With DFT-r2SCAN, we obtain for Y2RhPtGa4 in Amm2 a shear modulus of 47.8 GPa, a Young's modulus of 125 GPa, a Poisson ratio of 0.31, a density of 8.59 g/cm³, a hydrostatic bulk modulus of 107 GPa and a universal anisotropy index of 0.89.

With DFT-r2SCAN, we obtain for La2NiPdP2 in P-6m2 a shear modulus of 47.8 GPa, a Young's modulus of 126 GPa, a Poisson ratio of 0.31, a density of 6.91 g/cm³, a hydrostatic bulk modulus of 110 GPa and a universal anisotropy index of 0.06.

With DFT-r2SCAN, we obtain for NdPdSb in P63/mmc a shear modulus of 35.5 GPa, a Young's modulus of 94.1 GPa, a Poisson ratio of 0.33, a density of 8.44 g/cm³, a hydrostatic bulk modulus of 84.9 GPa and a universal anisotropy index of 0.27.

Calculations on La10Bi3Te3 in P-62m with r2SCAN+rVV10 yield a shear modulus of 29.3 GPa, a Young's modulus of 75.0 GPa, a Poisson ratio of 0.28, a density of 7.55 g/cm³, a hydrostatic bulk modulus of 56.8 GPa and a universal anisotropy index of 0.17.

Calculations on BaYPd2P2 in P-3m1 with DFT-r2SCAN yield a shear modulus of 41.5 GPa, a Young's modulus of 108 GPa, a Poisson ratio of 0.31, a density of 6.45 g/cm³, a hydrostatic bulk modulus of 91.4 GPa and a universal anisotropy index of 0.29.

Calculations on EuMgPb in Pnma with DFT-r2SCAN yield a shear modulus of 26.7 GPa, a Young's modulus of 65.0 GPa, a Poisson ratio of 0.22, a density of 7.29 g/cm³, a hydrostatic bulk modulus of 37.5 GPa and a universal anisotropy index of 0.44.

Calculations on HfTi5C6 in C2/m with DFT-r2SCAN yield a shear modulus of 188 GPa, a Young's modulus of 454 GPa, a Poisson ratio of 0.21, a density of 6.42 g/cm³, a hydrostatic bulk modulus of 257 GPa and a universal anisotropy index of 0.00.

With DFT-r2SCAN, we obtain for Sr3Au2In4 in C2/m a shear modulus of 24.6 GPa, a Young's modulus of 62.5 GPa, a Poisson ratio of 0.27, a density of 7.35 g/cm³, a hydrostatic bulk modulus of 43.2 GPa and a universal anisotropy index of 0.55.

With DFT-r2SCAN, we obtain for Sr6In2O in Fm-3m a shear modulus of 10.0 GPa, a Young's modulus of 26.9 GPa, a Poisson ratio of 0.34, a density of 4.24 g/cm³, a hydrostatic bulk modulus of 28.0 GPa and a universal anisotropy index of 14.

With DFT-r2SCAN, we obtain for CaGeSe2 in P4/mmm a shear modulus of 35.5 GPa, a Young's modulus of 88.2 GPa, a Poisson ratio of 0.24, a density of 4.61 g/cm³, a hydrostatic bulk modulus of 56.7 GPa and a universal anisotropy index of 1.0.

With DFT-r2SCAN, we obtain for Ca2ScPt7Si3 in I-4m2 a shear modulus of 57.1 GPa, a Young's modulus of 152 GPa, a Poisson ratio of 0.33, a density of 11.5 g/cm³, a hydrostatic bulk modulus of 153 GPa and a universal anisotropy index of 0.12.

With r2SCAN+rVV10, we obtain for Sr2LaZn2As4 in C2/m a shear modulus of 34.7 GPa, a Young's modulus of 86.6 GPa, a Poisson ratio of 0.25, a density of 5.58 g/cm³, a hydrostatic bulk modulus of 56.4 GPa and a universal anisotropy index of 0.34.